First-principles data

The reaction Si3H8(g) → Si2H5* + SiH3* (dissociative adsorption) at two top atoms that surface each other across a trough (bare Si and bare Si) on otherwise H-covered Si(110) (1.25 nm² cell) was studied in r2SCAN+rVV10, where its Si-Si distance at the transition state (a bond that the reaction forms, shorter of two) equals 2.65 Å, its Si-Si distance at the transition state (a bond that the reaction forms, longer of two) equals 3.13 Å, its TS bond length of the Si–Si bond that is cleaved equals 2.40 Å and its lower bound on the imaginary frequency of the transition state equals 107 1/cm.